DFT results

## a-In–Ga–Zn–O with cation ratio In:Ga:Zn = 2:1:3, In atom (neighbours O at 2.08, 2.09, 2.13, 2.14, 2.33 and 2.64 Å; nearest metal Ga at 3.02 Å; 4.97 Å from the defect) at an O vacancy (charge +1; the missing O was bonded to 1 In and 2 Zn; nearest metals Zn at 1.6 Å, In at 2.0 Å, Zn at 2.5 Å, Zn at 3.3 Å and Zn at 3.4 Å)
LAK on r²SCAN geometries results
remark: a learned potential made the glass; the structure isn't a minimum in HSE06; it may ionize in a larger cell; this form is never the stable one in HSE06
l = 0 component of the spin population in the atom's PAW augmentation sphere: 0.003 electrons
l = 1 projected spin population in the atom's PAW augmentation sphere: 0.001 electrons
n<sub>d</sub>↑ − n<sub>d</sub>↓ in the atom's PAW sphere: 0.000 electrons

## amorphous Ga-Zn oxide (Ga:Zn = 1:1), O atom (neighbours Ga at 1.87 Å (which has 4 O), Ga at 1.88 Å (4 O), Zn at 2.00 Å (3 O); 3.35 Å from the defect) at an O vacancy holding one H (charge 0; as H on metal; the missing O was bonded to 2 Ga and 1 Zn; nearest metals Ga at 1.8 Å, Zn at 2.0 Å, Ga at 2.9 Å, Zn at 3.0 Å and Zn at 3.1 Å)
LAK on r²SCAN geometries results
remark: a learned potential made the glass; this form is never the stable one in HSE06
l = 0 component of the spin population in the atom's PAW augmentation sphere: 0.007 electrons
l = 1 projected spin population in the atom's PAW augmentation sphere: 0.052 electrons

## a-In–Ga–Zn–O with cation ratio In:Ga:Zn = 1:2:1, In atom (neighbours O at 2.10, 2.11, 2.14, 2.19 and 2.21 Å; nearest metal Ga at 3.02 Å; 6.35 Å from the defect) at interstitial H (charge 0; as H on metal; nearest metals Zn at 1.7 Å, Zn at 2.6 Å, Ga at 2.9 Å, Ga at 3.2 Å and Zn at 3.3 Å)
HSE06 on r²SCAN geometries results
remark: a learned potential made the glass; the structure isn't a minimum in HSE06; this form is never the stable one in HSE06
l = 0 component of the spin population in the atom's PAW augmentation sphere: 0.000 electrons
l = 1 projected spin population in the atom's PAW augmentation sphere: 0.001 electrons
n<sub>d</sub>↑ − n<sub>d</sub>↓ in the atom's PAW sphere: 0.000 electrons

## a-In–Ga–Zn–O with cation ratio In:Ga:Zn = 1:1:2, O atom (neighbours Ga at 1.81 Å (which has 3 O), In at 2.07 Å (5 O), In at 2.16 Å (5 O); 2.71 Å from the defect) at an O vacancy (charge +1; the missing O was bonded to 1 In and 2 Ga; nearest metals Ga at 1.8 Å, In at 2.3 Å, Ga at 3.0 Å, Zn at 3.1 Å and Ga at 3.4 Å)
r²SCAN results
remark: a learned potential made the glass; it may ionize in a larger cell; this form is never the stable one in HSE06
l = 0 component of the spin population in the atom's PAW augmentation sphere: 0.011 electrons
l = 1 projected spin population in the atom's PAW augmentation sphere: 0.059 electrons